DFT results

[DFT-r2SCAN] Sc₂HfCu [P4/mmm, #123], (110) facet, 8.9 Å thick layer: mean distance to the nearest neighbour = 2.726 Å, distance between the film's outermost nuclei = 6.654 Å, shortest distance between two atoms = 2.640 Å